First-principles data

Crystal  Space group  System  Theory  Calculated band gap [eV]
Ga₅AlN₆  P3m1  (0001) in-plane biaxial strain of -0.5%  HSE06@PBE  3.49